Crystal, Space group, Functional, Result, observed
AgBr2, "P-3m1, #164", r2SCAN+rVV10, volumetric mass density 5.73 g cm⁻³; decomposition energy ΔEd (compound minus competing phases) 44 meV/atom; cohesive energy of the solid 2.30 eV atom⁻¹; Fermi-level density of states 0.80 per eV per atom, -
RhSiAs, "Pmn2_1, #31", r2SCAN+rVV10, volumetric mass density 7.14 g cm⁻³; decomposition energy ΔEd (compound minus competing phases) 111 meV/atom; cohesive energy of the solid 5.07 eV atom⁻¹; Fermi-level density of states 0.20 per eV per atom, -
CsRbPd2Cl6, "Fm-3m, #225", r2SCAN+rVV10, volumetric mass density 4.42 g cm⁻³; decomposition energy ΔEd (compound minus competing phases) 1 meV/atom; cohesive energy of the solid 3.25 eV atom⁻¹; Fermi-level density of states 0.25 per eV per atom, -
barium cadmium tantalate, "P-3m1, #164", r²SCAN, volumetric mass density 7.84 g cm⁻³; decomposition energy ΔEd (compound minus competing phases) -49 meV/atom; cohesive energy of the solid 6.31 eV atom⁻¹, -
BaRh3Bi2, "P6/mmm, #191", r²SCAN, volumetric mass density 10.49 g cm⁻³; cohesive energy of the solid 4.12 eV atom⁻¹; Fermi-level density of states 0.66 per eV per atom, -
LaThAl2, Pmmn, r²SCAN, volumetric mass density 6.23 g cm⁻³; decomposition energy ΔEd (compound minus competing phases) 39 meV/atom; cohesive energy of the solid 4.65 eV atom⁻¹; Fermi-level density of states 0.73 per eV per atom, -
C3HS5Cl, P1, r2SCAN+D4, volumetric mass density 2.09 g cm⁻³; decomposition energy ΔEd (compound minus competing phases) 250 meV/atom, -
Cs4RaU3O12, "Fmm2, #42", r²SCAN, volumetric mass density 6.55 g cm⁻³; decomposition energy ΔEd (compound minus competing phases) 52 meV/atom; cohesive energy of the solid 5.69 eV atom⁻¹, -
LaNiGe2, "Cmcm, #63", r²SCAN, volumetric mass density 7.36 g cm⁻³; decomposition energy ΔEd (compound minus competing phases) -47 meV/atom; cohesive energy of the solid 4.90 eV atom⁻¹; Fermi-level density of states 0.45 per eV per atom, -
vacancy-ordered double perovskite rubidium hexabromoplatinate(IV), -, r2SCAN+rVV10, volumetric mass density 5.08 g cm⁻³; decomposition energy ΔEd (compound minus competing phases) -129 meV/atom; cohesive energy of the solid 3.04 eV atom⁻¹, -
lithium silicofluoride, "P312, #149", r²SCAN, volumetric mass density 2.97 g cm⁻³; decomposition energy ΔEd (compound minus competing phases) 22 meV/atom; cohesive energy of the solid 4.82 eV atom⁻¹, "Li2SiF6 (hexagonal, P321): density = 2.8 g/cm³"
LiSbSe2, "Pnnm, #58", r2SCAN+rVV10, volumetric mass density 5.16 g cm⁻³; decomposition energy ΔEd (compound minus competing phases) 47 meV/atom; cohesive energy of the solid 3.13 eV atom⁻¹; Fermi-level density of states 0.09 per eV per atom, -